DFT results

r2SCAN+rVV10//rev-vdW-DF2 run on the reaction Al(CH3)3* → Al(CH3)2* + CH3* on Al-terminated Al3Ta(110) precovered with 3.6 N(CH3)2 per nm², 1.4 nm² cell (remark: the same calculation in rev-vdW-DF2 missed its lab check on clean surfaces' barriers; the layer rearranges into a higher form than its reference, and a lower one may exist; the saddle has no imaginary mode on a rigid slab; the barrier may be too low, as DFT didn't follow the whole path; the saddle is mainly another motion than the bond's breaking) finished: reverse activation energy relative to the separately adsorbed products = 1.10 eV
r2SCAN+rVV10//rev-vdW-DF2 run on decomposition of SiH3N(CH3)2* to N(CH3)2* + SiH3* on Si-terminated NbSi2(10-12) with an overlayer of 13.7 Si atoms nm⁻², in-plane cell area 1.53 nm² (remark: the same calculation in rev-vdW-DF2 missed its lab check on clean surfaces' barriers; the surface itself rearranges; the layer rearranges into a higher form than its reference, and a lower one may exist; the layer has a lower arrangement that the search missed) finished: reverse activation energy relative to the separately adsorbed products = 1.12 eV
r2SCAN+rVV10//rev-vdW-DF2 run on Br transfer to the surface (MoO2Br2* → MoO2Br* + Br*) on the Si-terminated (112) slab of tetragonal MoSi2 with a preadsorbed O layer of 12.1 atoms nm⁻², in-plane cell area 1.24 nm² (remark: the same calculation in rev-vdW-DF2 missed its lab check on clean surfaces' barriers; the surface itself rearranges; the layer rearranges into a higher form than its reference, and a lower one may exist; the layer has a lower arrangement that the search missed; may include a further rebuilding of the surface) finished: reverse activation energy relative to the separately adsorbed products = 2.07 eV
rev-vdW-DF2 run on reaction H2O* + O* → 2 OH* on Ru/Si-terminated CsCl-type RuSi(110) precovered with 14.4 Si per nm², in-plane cell area 0.97 nm² (remark: this method missed its lab check on clean surfaces' barriers; the surface itself rearranges; an adsorbed state may be short-lived) finished: reverse activation energy relative to the separately adsorbed products = 0.67 eV
r2SCAN+rVV10//rev-vdW-DF2 run on the reaction Si3H8* + F* → SiH3SiH2SiH2* + HF* on Si-terminated PtSi(011) (axes b < a < c) precovered with 5.1 F per nm², 1.58 nm² cell (remark: the same calculation in rev-vdW-DF2 missed its lab check on clean surfaces' barriers) finished: reverse activation energy relative to the separately adsorbed products = 1.56 eV
rev-vdW-DF2 run on dissociation of adsorbed Si2H6 into 2 adsorbed SiH3 on Ru(0001) at a Cl precoverage of 5.9 nm⁻², in-plane cell area 1.02 nm² (remark: this method missed its lab check on clean surfaces' barriers; the barrier may be too low, as DFT didn't follow the whole path) finished: reverse activation energy relative to the separately adsorbed products = 1.27 eV, energy of the activated complex relative to the reactant in the gas phase = -2.35 eV
RPBE//rev-vdW-DF2 run on reaction H2* → 2 H* on Si-terminated MnP-type RhSi(011) (axes b < a < c) precovered with 8.8 Cl per nm², in-plane cell area 1.58 nm² finished: reverse activation energy relative to the separately adsorbed products = 0.59 eV, energy of the activated complex relative to the reactant in the gas phase = 0.29 eV
rev-vdW-DF2 run on CO2* → CO* + O* on Ni/Si-terminated NiSi(111) with 8.6 CO per nm² already adsorbed, in-plane cell area 1.16 nm² (remark: this method missed its lab check on clean surfaces' barriers; the layer rearranges into a higher form than its reference, and a lower one may exist; the surface itself rearranges) finished: reverse activation energy relative to the separately adsorbed products = 0.76 eV
rev-vdW-DF2 run on CH3CH2I* → CH3CHI* + H* on acac-precovered Mo(110) (2.3 acac/nm²), 1.75 nm² cell, acac: acetylacetonate (remark: this method missed its lab check on clean surfaces' barriers; an adsorbed state may be short-lived; the layer has a lower arrangement that the search missed) finished: reverse activation energy relative to the separately adsorbed products = 0.92 eV